First-principles data

DFT (r2SCAN) run on Zr3TaZn8 (R3m) finished: electrons per atom (filled shells, Zr 4d) = 3.6, band centre from the Fermi level (filled shells, Zr 4d) = -1.63 eV, electrons per atom (filled shells, Ta 5d) = 4.5, band centre from the Fermi level (filled shells, Ta 5d) = -1.43 eV, electrons per atom (filled shells, Zn 3d) = 9.9, band centre from the Fermi level (filled shells, Zn 3d) = -7.40 eV
r²SCAN+U run on Na4NpO11C3 (Cc) finished: electrons per atom (filled shells, O 2p) = 4.7, band centre from the valence band top (filled shells, O 2p) = -2.69 eV